Calculated properties

We ran vdW-DF-C09 on Y₂Sc₆AlInN₁₀ in No. 1 (remark: doubtful: it includes the strain energy of another functional's geometry) and found that its formation energy is -2.00 eV/atom. When the (100) surface of WTaSi₄ in No. 65 (t_film = 6.9 Å) is calculated with DFT-PBE, the density of states within about 0.2 eV of the Fermi level is 0.723 states/eV per atom. In the lab, Si3N4 (phase not stated) shows a mean surface energy of 1.8 J/m² (clean powder surface). We ran DFT-PBE on the (0001) surface of β-Si₃N₄ in No. 176 (t_film = 7.3 Å) (remark: doubtful: it includes the strain energy of another functional's geometry) and found that its surface energy is 2.68 J/m2. When a neutral tin vacancy in SnSi₃ in No. 5 (supercell of 32 atoms) is calculated with DFT (r2SCAN), the density of states within about 0.4 eV of the Fermi level is 0.162 states/eV per atom. When a two-dimensional structure of MoReS₄ in No. 6 (1-layer) is calculated with PET-OMAD-S (machine-learned potential) (remark: doubtful: it includes the strain energy of another functional's geometry), the formation energy is -0.68 eV/atom. We ran DFT-PBEsol on the (10-10) surface of MoIr in R-3m (4.7 Å film) and found that its surface energy is 2.93 J/m2. When a neutral gold vacancy in AuMn in No. 221 (32-site supercell, μ_Au at the Au-rich limit) is calculated with DFT-PBEsol, the formation energy is 1.59 eV. We ran HSE06@PBE on a sheet of HfZrS2Se2 in C2/m (2 layers) and found that its electron affinity is 4.93 eV. When the (100) surface of rutile VO₂ (t_film = 4.6 Å) is calculated with PET-OMat-S (machine-learned potential), the surface energy is 1.01 J/m2. When the (112̄0) surface of GaAl₃P₃As in No. 160 (t_film = 3.9 Å) is calculated with hybrid DFT (HSE06), the electron affinity is 3.51 eV. As measured, PbS (Fm-3m) has an electron affinity of 4.6 eV (300 K). We ran revPBE on the (112̄0) surface of PbS in No. 186 (t_film = 6.2 Å) and found that its electron affinity is 3.54 eV. We ran rSCAN on face-centered cubic Pd (remark: doubtful) and found that its density of states within about 0.4 eV of the Fermi level is 1.603 states/eV per atom. We ran DFT-PBE on a neutral magnesium vacancy (next to 1 Se and 3 Te) in Mg₃SSeTe in No. 156 (supercell of 54 atoms) and found that its mean outward shift of the defect site's first shell of neighbours is -0.265 Å and its largest shift of a host atom is 0.363 Å. We ran DFT-PBE on the (110) surface of LuTiN₂ in No. 123 (t_film = 6.7 Å) and found that its work function is 2.25 eV. When Zn substituting for Cd (next to 1 Se and 3 Te) in Cd2HgSeTe2 in P3m1 (1 in 8) is calculated with DFT (LDA), the calculated gap between filled and empty levels is 0.000 eV. Experiment gives bulk PdSi (B31, Pnma) a band gap of 0 eV (a metal, no gap). We ran DFT-PBEsol on the (010) surface of orthorhombic PdSi (t_film = 3.5 Å) and found that its calculated band gap is 0.00 eV.